GaAl2P2N (Cm)
functional: PBEsol
electron band mass: 0.36 m₀

BeZnS2 (P-4m2), -3.6% strain along the [001] axis, no transverse cell relaxation
functional: PBE
electron band mass: 0.52 m₀

potassium hydride (Fm-3m)
functional: LDA
electron band mass: 0.48 m₀

cubic SrF2 (Fm-3m)
functional: vdW-DF-cx
electron band mass: 0.50 m₀

CdZn2SSe2 (I-4m2)
functional: PBEsol
electron band mass: 0.10 m₀

α-quartz silicon(IV) oxide, +2% biaxial strain in (0001), no Poisson relaxation
functional: LDA
electron band mass: 0.63 m₀
lab value: SiO2 (amorphous): electron mass = 0.5 m_e (film, tunnelling effective mass, thermally grown thin oxide, Fowler-Nordheim tunnelling)

rock-salt silver monochloride, external pressure of 6 GPa
functional: PBE+D3(BJ)
electron band mass: 0.26 m₀
lab value: AgCl (Fm-3m) at ambient pressure: electron mass = 0.431 m_e (polaron mass, low temperature, cyclotron resonance)

chalcopyrite silver gallium ditelluride
functional: PBEsol
remark: doubtful: the gap is so narrow that the bands may be inverted
electron band mass: 0.03 m₀

villiaumite (sodium fluoride), uniaxial strain ε = -2% along [110]
functional: PBE+D3
electron band mass: 0.56 m₀

zinc-blende boron monophosphide, -1.5% (111) biaxial strain
functional: WC
electron band mass: 0.32 m₀
lab value: unstrained BP (zincblende, F-43m): electron mass = 0.67 m_e (300 K)

Al2PSb (P-4m2), external pressure of 1 GPa
functional: PBE
remark: doubtful
electron band mass: 0.20 m₀

rhombohedral perovskite potassium metaniobate, -0.75% (0001) biaxial strain
functional: RPBE
electron band mass: 1.22 m₀